reaction Rh(acac)(cod)* + O* → Rh(cyclo[CCH2CH2CHCHCH2CH2CH])(acac)* + OH* on Rh(211), acac: acetylacetonate, cod: 1,5-cyclooctadiene
functional: rev-vdW-DF2
remark: this method missed its lab check
activation barrier with respect to the separately adsorbed reactants: 1.04 eV

reaction CCH2CH2CCCH2CHC* + O* → CCH2CH2CCCHCHC* + OH* on the Ru(0001) surface
functional: r2SCAN+rVV10//rev-vdW-DF2
remark: the same calculation in rev-vdW-DF2 missed its lab check
activation barrier with respect to the separately adsorbed reactants: 1.74 eV